Computed values

r²SCAN+rVV10 run on B2CS [I-42d], (110) slab, 7.3 Å thick finished: specific surface energy = 2.01 J/m^2
r²SCAN+D3(BJ) run on Sc2S2BrI [Pmm2], sheet, 2 layers (remark: doubtful) finished: E_vac − E_VBM = 6.38 eV
hybrid DFT (HSE06) run on LaNiSi2 [R-3m], (11-20) slab, 3.9 Å thick (remark: doubtful: it includes the strain energy of another functional's geometry) finished: specific surface energy = 1.38 J/m^2
DFT (PBEsol) run on K2Sn3Te5 [C2/m] finished: ΔEf = -0.48 eV/atom
DFT (r2SCAN) run on W2AlGe3 [Amm2] finished: ρ = 11.30 g/cm³, mean distance to the closest neighbouring atom = 2.680 angstrom, lattice constant a = 4.668 angstrom, lattice parameter b = 4.668 angstrom, lattice parameter c = 8.259 angstrom, mean Ge–neighbor distance (10 nearest neighbors) = 2.721 angstrom
vdW-DF2 run on CaSb2S4 [P1], neutral S interstitial, pure-element reservoirs, 28-atom supercell finished: defect formation energy = 0.44 eV
DFT (PBEsol) run on Fe2Ge, (10-10) thin film, approximately 11 Å thick, with Ni on the outermost Fe sites finished: mean distance to the closest neighbouring atom = 2.389 angstrom, separation of the outermost nuclei along the surface normal = 9.831 angstrom, substituent–host nearest-neighbor distance in the film = 2.311 angstrom
DFT (r2SCAN) run on PtPd6Ag [P4/mmm], Fe substituting for Pt, 1 in 4 finished: DOS within ~0.4 eV of EF = 1.066 states/eV per atom, spin polarisation near the Fermi level = -27.06 %, total spin moment ms of the cell = 12.07 μ_B, maximum site-projected spin moment = 3.647 μ_B
hybrid DFT (HSE06) run on InAl3PAs3 [P3m1], neutral As monovacancy (site 4 of 6), 48-site supercell (remark: doubtful) finished: total spin moment ms of the cell = 1 μ_B
BEEF-vdW run on Ti5Ru6Al [Immm], neutral C interstitial, 24-atom cell, from the pure elements (remark: doubtful: it includes the strain energy of another functional's geometry) finished: defect formation energy = 2.17 eV
HISS run on BeAg2SnS4 [I-42m], (100) slab, 5.2 Å thick (remark: doubtful: it includes the strain energy of another functional's geometry) finished: specific surface energy = 0.72 J/m^2
DFT (r2SCAN) run on Cd3MgZn2Se5Te [Cm] finished: reciprocal of the direction-averaged inverse hole effective mass = 0.308 m₀, enthalpy of mixing ΔH_mix from the Cm end members Cd3Zn3Se5Te and Cd3Mg3Se5Te = -8.376 meV per atom